First-principles data

PBEsol run on Sn2NiF6, sheet finished: EA = 4.84 eV